GGA-PBEsol gives the band of the bend of OH bonded to Si (mixed with the Si-O stretch of OH bonded to Si; motion of the slab's own bonds; one mode per cell) at the reacting site before the step O-SiMe3* + SiH2Cl2 → O-SiH2Cl* + SiMe3Cl (earlier: SiMe3(NMe2) binds at O-H and loses NMe2 as HNMe2) on α-cristobalite SiO2(101) with a single-silanol density of 4.9 nm⁻² (cell area 1.6 nm²) (remark: such values missed their lab check in r2SCAN+rVV10) a harmonic wavenumber of 988 cm-1.
HSE06 ΔSCF predicts that a Si atom (bonded to 3 O at 1.54 to 1.57 Å; 2.4 Å from the defect's centre; 2.3 Å into the amorphous SiO2 from the interface at the Ga face (0001) of GaN) at an O vacancy (charge +2; 0.7 Å into the amorphous SiO2 from the interface at the Ga face (0001) of GaN) in a stack of SiO2 on polar-face GaN (remark: atoms' shifts narrowly missed their lab check; one small model of the interface; the frozen core made Si's shifts 12% too large in test molecules) has a core-level Si 2p binding-energy shift (relative to the mean line inside the amorphous SiO2 without the defect) of 1.96 eV.
r²SCAN gives the recoil ejection of HfS from the surface of m-HfO2(-111), bare before treatment, with S on O sites at 6.9 nm⁻² (outward-normal kick to the whole HfS group incl. shared ligands, 4 Hf-S and 1 S-Hf bonds to the surface, Hf 1.21 Å below the highest atom, 1.31 nm² cell, 0 K) a mean Bader charge of the S bonded to it (before the kick) of -1.16 e.
r²SCAN gives an O vacancy holding one H (charge +1) in InGaZnO4 (amorphous, quench rate = 3 K/ps) (remark: not checked against measurements; a learned potential made the glass; with the core hole its sign may differ; some sites include a lasting rearrangement of the glass) a scatter (1σ) of the initial-state O 1s binding-energy shift (among 24 sites, each averaged over the O within 4 Å of the defect, relative to the same atoms without it) of 0.09 eV.
rev-vdW-DF2 predicts that the reaction SiN(CH3)2* → N(CH3)2* + Si* on Ru/Si-terminated CsCl-type RuSi(110) precovered with 6.2 C per nm² (surface cell area 0.97 nm²) (remark: not checked against measurements; the surface itself rearranges; the layer rearranges into a higher form than its reference, and a lower one may exist; an adsorbed state may be short-lived; may include a further rebuilding of the surface) has a reaction energy (each species adsorbed separately) of -0.69 eV.
HSE gives O interstitial (O_i) near the interface, o-Hf0.5Zr0.5O2(100) on a-SiO2 (depth 0.8 Å in amorphous SiO2 measured from interface 2, bonds to 1 O and 1 Si in the +2 charge state and to 1 Hf and 2 Si in the -2 state) (remark: one site in one model; this method missed its lab check) a transition level above valence band of orthorhombic Hf0.5Zr0.5O2 (+1/0) of 1.48 eV, a transition level below conduction band of orthorhombic Hf0.5Zr0.5O2 (+1/0) of 4.09 eV, a transition level above valence band of amorphous SiO2 (+1/0) of 1.95 eV and a transition level below conduction band of amorphous SiO2 (+1/0) of 5.52 eV.
HSE gives Si on Al's site in α-Al2O3 (R-3c) (net spin 1 μB at charge 0 and 0 μB at charge -1, in a metastable form at charge -1) (remark: one charge is never the lowest (negative U); such values missed their lab check) a relaxation energy (charge 0, from the geometry of charge -1) of 1.82 eV, a Huang Rhys factor (charge 0, from the geometry of charge -1) of 24, an effective phonon energy (charge 0, along the 0/-1 configuration coordinate) of 69 meV, a relaxation energy (charge -1, from the geometry of charge 0) of 1.64 eV, a Huang Rhys factor (charge -1, from the geometry of charge 0) of 22 and an effective phonon energy (charge -1, along the 0/-1 configuration coordinate) of 66 meV.
rev-vdW-DF2 gives the band of the C-O stretch of CO bonded to Ru (the higher in wavenumber of 2 such; one mode per cell) at the reacting site after the step Ru(dmbd)(CO)3 → Ru(dmbd)(CO)2* + CO (dmbd = 2,3-dimethylbutadiene) on β-phase Si3N4 (0001) surface with areal densities of 6.0 NH2/nm² and 6.0 NH/nm² (cell area 1.5 nm²) (remark: not checked against measurements; the product may have lower forms) an infrared intensity (per cell, field normal to the surface) of 0.9 km/mol.
ωB97M-V//ωB97X-D3(BJ) predicts that the reaction of Ru(OH)2Cl2 with H2O to form Ru(OH)3Cl and HCl in the gas phase has a Eckart tunneling factor at the highest transition state (100 °C) of 1, a Eckart tunneling factor at the highest transition state (200 °C) of 1, a Eckart tunneling factor at the highest transition state (300 °C) of 1 and a Eckart tunneling factor at the highest transition state (400 °C) of 1.
HSE06 on r2SCAN geometries predicts that a Ga atom (bonded to 4 O; 3.69 Å from the defect) at an O vacancy holding two H (charge 0; as two H on metals; the missing O was bonded to 2 Ga and 1 Zn; nearest metals Ga at 1.7 Å, Ga at 1.9 Å, Zn at 2.0 Å, Zn at 3.0 Å and Ga at 3.1 Å) in amorphous Ga-Zn-O with Ga:Zn = 2:1 (remark: such values missed their lab check; a learned potential made the glass) has a quadrupole coupling C_Q of ⁷¹Ga of -24.9 MHz.
LAK ΔSCF on r2SCAN geometries predicts that a Ti atom (bonded to 2 C at 2.12 to 2.17 Å, 1 O at 2.13 Å and 2 Al at 2.78 to 2.92 Å; bonded to the added C; in the electrode's outer plane) at interstitial C (0.5 Å outside the electrode's outer plane) in a stack of monoclinic HfO2(001) film with Ti3AlC(001) top and bottom electrodes (remark: atoms' shifts narrowly missed their lab check; one small model of the interface; the stack's own moments are left out) has a core-level Ti 2p binding-energy shift (relative to the same atom without the defect) of 0.04 eV.
HSE predicts that the Mo interstitial in orthorhombic Si2CN4 (Aea2) (remark: a lower state may be missing; less sure for a partly filled d or f shell; the carriers may be the host's own; a charge may not be stable; the host's gap may be too narrow; this method missed its lab check) has a transition level above valence band (-1/-2) of 5.02 eV and a transition level below conduction band (-1/-2) of 0.76 eV.
r2SCAN+rVV10 predicts that polar orthorhombic (Pca21) ZrO2 with La on 3.12% of the cation sites and H on 1.56% of the anion sites (stress-free, one quasi-random Zr31LaO63H cell) (remark: not checked against measurements) has a lattice constant a of 5.282 Å, a lattice constant b of 5.078 Å and a lattice constant c of 5.101 Å.
HISS gives SH added to a Si dangling bond backed by two N and one O, near the interface between Si2N2O and the (001) face of Si (depth in a-Si2N2O = 3.4 Å, relative to interface 2) (remark: one site in one model; shallow levels aren't counted; a lower structure may be missing; its depth differs with its charge) a stable charge across the gap of Si of 0.00 e.
r2SCAN on HSE06 geometries predicts that the complex formed by a Ti substitutional on Ga and a Li substitutional on Ga in monoclinic Ga2O3 (charge +1, spin 1, on the Ga site with 4 O at a mean 1.84 Å and the Ga site with 6 O at a mean 2.00 Å, about C1 symmetry, nucleus: O with 2 Ga at 1.89 to 2.01 Å and 1 Li at 1.93 Å, with the most spin) has a quadrupole coupling eQVzz/h of ¹⁷O of -10.7 MHz and a net spin on the atom (in its Voronoi cell) of 0.746 electrons.
r2SCAN on r2SCAN+rVV10 geometries gives As-doped γ-InSe (space group R3m), 6.25% As on the Se sublattice, 1.1×10²¹ cm⁻³ (bulk van der Waals crystal, ordered neutral dopants on the site next to 3 In in the layer's lower half along z, lattice fixed at undoped-host r2SCAN+rVV10 values, 3m site, without spin-orbit coupling) (remark: not checked against measurements; another form is close in energy, and other methods may prefer it) a Fermi level below the valence band edge (undoped host with as many holes in rigid bands) of 0.465 eV and a density of states at the Fermi level (undoped host with as many holes in rigid bands) of 4.1e+21 per eV per cm³.
GGA-PBEsol predicts that Sb at the coincidence interface of Mo(110) with β-Si3N4(0001) (one solute atom per 1.05 nm², matched at 15:2 surface cells, rotated by 19.5°, Si3N4 strained by 3.6% and 1.5%) (remark: not checked against measurements; an idealized interface, with no sites tried inside the Si3N4) has a segregation energy from a substitutional site in bulk Mo (negative if bound) (most stable site) of -1.32 eV.
r2SCAN+rVV10//rev-vdW-DF2 predicts that the reaction O2* → 2 O* on Si/Ti-terminated C54-TiSi2(131) (axes a < b < c) (remark: the same calculation in rev-vdW-DF2 missed its lab check; it probably has a faster way to split; no saddle, as the path falls straight to the products) has an energy of the proposed path's top above the adsorbed reactant of 0.14 eV and an energy of the proposed path's top relative to the gas-phase reactant of -2.98 eV.
r2SCAN+rVV10 predicts that a C atom (in CO; bonded to O, and to 3 Mo of the surface) of the adsorbed product of the step CCTBA → CO* + C11H10Co2O5* (CCTBA dissociates at its Co-C bond) on bare (110)-oriented molybdenum surface (θ = 0.89 nm⁻²) (remark: the product may have lower forms) has a bond length C-O of 1.26 Å, a shortest bond length C-Mo (to the surface) of 1.95 Å, a longest bond length C-Mo (to the surface) of 2.33 Å and a height above the adsorbate-free surface's top heavy atom of 1.5 Å.
BEEF-vdW on rev-vdW-DF2 geometries gives an ordered monolayer of the sulfonic acid C12H26O3S (R-SO3H → RSO3* + H*, R = dodecyl, H* on a surface anion) on uncoated AlN(10-10) substrate (2-molecule cell, 4.32 molecules/nm²) (remark: this kind of calculation missed its lab check; such changes were mostly too negative) a change in work function on coating (the step in the vacuum level, with no band bending) of -0.48 eV.
HSE06 on r2SCAN geometries predicts that an O atom (bonded to 3 In; 3.54 Å from the defect) at an O vacancy holding one H (charge +1; as H on metal; the missing O was bonded to 3 In and 1 Ga; nearest metals In at 2.1 Å, Ga at 2.2 Å, In at 2.2 Å, In at 2.5 Å and In at 3.4 Å) in amorphous In-Ga-O with In:Ga = 3:1 (remark: such values missed their lab check; a learned potential made the glass) has a quadrupole coupling C_Q of ¹⁷O of 4.48 MHz.
GGA-PBEsol predicts that the band of the rock of SiH2 bonded to C and Ge (mixed with the rock of CH3 bonded to Si; one mode per cell) at the reacting site after the step SiH3CH3(g) → SiH2CH3* + H* (at two bonded surface atoms (bare Ge and bare Ge)) on otherwise H-terminated Si(110) (cell area 1.3 nm²) (remark: not checked against measurements; the product may have lower forms; rough, from few k-points) has an infrared intensity (per cell, summed over both in-plane directions) of 1.6 km/mol.
r²SCAN predicts that interstitial O near the interface of SiO2 on 4H-SiC(1-100) (5.5 Å into the 4H-SiC from interface 2, bonded to 1 C + 1 Si at charge 0, bonded to 4 Si at charge -2) (remark: one site in one model; its depth differs with its charge; the same calculation in HSE06 missed its lab check) has a transition level above valence band of 4H-SiC (0/-2) of 2.07 eV.
ωB97X-D3(BJ) predicts that gaseous Zr(NMe2)3(O2CH)⁻ (doublet, anion of: tris(dimethylamido)(formato)zirconium) (remark: the ion is at best metastable) has a Zr-N distance (center to ligand) of 2.123 Å, a shortest Zr-O distance (center to ligand) of 2.299 Å, a longest Zr-O distance (center to ligand) of 2.477 Å, a smallest N-Zr-N angle of 104 degrees, a largest N-Zr-N angle of 109 degrees and a smallest N-Zr-O angle of 92 degrees.
LDA predicts that the polar Pca2₁ phase of HfO2 with 3.12 cat.% Ca and 3.12 cat.% Mo (zero stress, one Hf30CaMoO64 SQS supercell, coherent switching, oxygen moving across the cation planes, Pbcm pathway) (remark: the same calculation in r2SCAN+rVV10 missed its lab check; real films switch at far lower fields) has an intrinsic coercive field from the path's steepest slope (forward) of 19.6 MV/cm and an intrinsic coercive field from the path's steepest slope (backward) of 21.4 MV/cm.
PW6B95-D3(BJ)//ωB97X-D3(BJ) predicts that the gas-phase abstraction Al(C2H5)3 + Br → Al(C2H4)(C2H5)2 + HBr has a reaction enthalpy at 298 K of -13.5 kJ/mol.
transition-state theory with Eckart tunneling on ωB97M-V//ωB97X-D3(BJ) predicts that the ligand redistribution ReCl5(g) + SiH(CH3)3(g) → ReHCl4(g) + SiCl(CH3)3(g) (remark: not checked against measurements; strong spin-orbit coupling is left out) has a log10 of the rate constant in cm³ molecule⁻¹ s⁻¹ (100 °C, high-pressure limit) of -16.0, a log10 of the rate constant in cm³ molecule⁻¹ s⁻¹ (200 °C, high-pressure limit) of -15.7, a log10 of the rate constant in cm³ molecule⁻¹ s⁻¹ (300 °C, high-pressure limit) of -15.5 and a log10 of the rate constant in cm³ molecule⁻¹ s⁻¹ (400 °C, high-pressure limit) of -15.4.
optB88-vdW on rev-vdW-DF2 geometries gives an ordered monolayer of the carboxylic acid C9H18O2 (R-COOH → RCOO* + ½ H2, R = octyl) on bare CoSi2(111), ending in a Si-Co-Si trilayer (2-molecule cell, 5.47 molecules/nm²) (remark: not checked against measurements; noisy by about 0.05 eV) a work function of the uncoated surface of 5.31 eV.
r2SCAN with half a core hole gives an O atom (of a hydroxyl; neighbours In at 2.13 Å (which has 6 O), In at 2.29 Å (6 O), In at 2.31 Å (5 O); H at 0.989 Å; 0.99 Å from the defect) at interstitial H (charge +1; as a hydroxyl; nearest metals In at 2.3 Å, In at 2.6 Å, In at 2.7 Å, In at 2.7 Å and Ga at 3.0 Å) in amorphous In-Ga-O with In:Ga = 2:1 (spectral broadening 1 eV, measured ZnO peak used as the energy calibration standard) (remark: such values missed their lab check; a learned potential made the glass) an onset of the O K-edge absorption (where the cross-section reaches 0.25 Mb) of 533.21 eV, a centroid of the O K-edge absorption (over 528 to 548 eV) of 540.26 eV, a peak energy of the O K-edge absorption (1st of 5 peaks) of 534.9 eV, a peak energy of the O K-edge absorption (2nd of 5 peaks) of 537.1 eV, a peak energy of the O K-edge absorption (3rd of 5 peaks) of 538.9 eV and a peak energy of the O K-edge absorption (4th of 5 peaks) of 540.8 eV.
ωB97M-V/SMD//B3LYP-D4 predicts that the first transition state in the aqueous cleavage of the Si-O bond of Si(OH)2F-OSi(OH)3 (a cluster model of SiO2) by HF (4 further explicit waters, etchant at 1 mol/L, associative path; at this point: Si-F forms) has a Si-O Wiberg bond order (bond to the leaving group) of 0.71, an intrinsic atomic orbital charge on the central Si of 1.98 e, an intrinsic atomic orbital charge on the leaving O of -1.02 e and a Si-F Wiberg bond order (forming bond) of 0.20.
harmonic transition-state theory on r2SCAN+rVV10//rev-vdW-DF2 gives the decomposition of surface-bound HCOOH to surface-bound HCOO and H on Ru(10-15) with 8.9 coadsorbed CO per nm² (surface cell area 1.35 nm²) (remark: the same calculation in rev-vdW-DF2 missed its lab check on clean surfaces' barriers; the search may have missed a lower arrangement of the layer) a log10 of the backward rate constant in s⁻¹ (300 °C, per site at unit coverages) of 4.1.
ωB97M-V//ωB97X-D3(BJ) predicts that the gas-phase dissociation VO(OEt)3⁺ → V(OEt)3 + O⁺ (remark: not checked against measurements) has a dissociation energy at 0 K of 10.39 eV.